Computed values

compound & symmetry & system & theory & remark & result & expt. \\
\hline
Ti₇SnV₁₆O₃₂ & I-42m, tetragonal & - & r2SCAN+U & - & crystal density 4.73 g/cm³; signed distance to the hull of all other phases (positive above) 46 meV per atom & - \\
RbO₃ & P2₁, monoclinic & - & r²SCAN & - & computed band gap 1.45 eV & - \\
WNi₃ & Pmmn, orthorhombic & (001) surface plane, no spin & PBEsol & - & surface energy γ 2.61 J/m^2 & - \\
Rb₃OCl & Pnma, orthorhombic & - & r2SCAN+rVV10 & - & incompressibility 20 GPa & - \\
ordered In₀.₇₅Ga₀.₂₅P & I-42m, tetragonal & - & r²SCAN & - & mean atomic volume 24.2 Å³ per atom & - \\
ordered RuSe₀.₅S₁.₅ & P2₁, monoclinic & As substituting for Se & a hydrogen-like model (on r2SCAN's band mass) & a hydrogen-like estimate & deepest defect level measured from the nearest band edge 0.08 eV; dopant acceptor level above the VBM 0.08 eV & - \\
alpha-PbO₂ & - & - & r²SCAN & - & incompressibility 125 GPa & bulk modulus = 141 GPa (II) \\
KAu₄Sn₂ & I4/mcm, tetragonal & - & r²SCAN & - & total magnetic moment per atom 0.00 Bohr magnetons per atom & - \\
Sr₂₄W₇PO₄₈ & P-1, triclinic & - & r2SCANh & - & computed band gap 1.01 eV & - \\
(NH₄)₂C₄O₆N₈·2H₂O & P-1, triclinic & - & r2SCAN+rVV10 & - & incompressibility 22 GPa & - \\
Pd₃Au₅ & Cmmm, orthorhombic & - & r²SCAN & - & mean atomic volume 16.5 Å³ per atom & - \\
Th₇Os₃ & P6₃mc, hexagonal & - & r²SCAN & - & mean atomic volume 27.6 Å³ per atom & - \\